DFT results

crystal, symmetry, method, result
Al5IrTi, No. 123, PBEsol, N(E) within ~0.2 eV of E_F 0.441 states/eV per atom; Voigt–Reuss–Hill shear modulus 68.12 GPa; VRH-averaged elastic modulus E 173.1 GPa; stiffness matrix element C11 233.1 GPa; stiffness matrix element C12 52.56 GPa; stiffness matrix element C13 84.53 GPa
MoCuZn2, P4/mmm, HISS, N(E) within ~0.2 eV of E_F 0.229 states/eV per atom; ⟨v_F⟩ 9.388 10⁵ m/s
AgIn2Li, No. 225, HSE06, N(E) within ~0.2 eV of E_F 0.266 states/eV per atom; ⟨v_F⟩ 14.14 10⁵ m/s
InMgZr2, No. 225, LDA, N(E) within ~0.2 eV of E_F 0.981 states/eV per atom; ⟨v_F⟩ 2.610 10⁵ m/s